Compound	Case	Functional	Remark	Shortest hydrogen bond (O-H···O, from the surface's H to the acceptor) [Å]	Largest change in C-O bond length on adsorption [Å]	Largest change in C-C bond length on adsorption [Å]	Largest change in C-H bond length on adsorption [Å]
MeCHO adsorbed on α-cristobalite SiO2(101) with 2.4 OSiMe3 and 2.4 OH per nm²	coverage 0.61 per nm², intact	r2SCAN+rVV10	distant slab atoms move, so it may depend on the cell's size; one of several forms of this termination; at best metastable, as a reacted form is lower in r2SCAN+rVV10	1.65	0.016	-0.011	-0.010